Calculated properties

Within transition-state theory with Eckart tunneling on r2SCAN-D4//ωB97X-D3(BJ), the homogeneous gas reaction in which TiF4 and BBr3 swap ligands to yield TiBrF3 and BBr2F (remark: not checked against measurements) is found to have a log10(k∞/cm³ molecule⁻¹ s⁻¹) at 100 °C of -16.4, a log10(k∞/cm³ molecule⁻¹ s⁻¹) at 200 °C of -15.8, a log10(k∞/cm³ molecule⁻¹ s⁻¹) at 300 °C of -15.4 and a log10(k∞/cm³ molecule⁻¹ s⁻¹) at 400 °C of -15.1.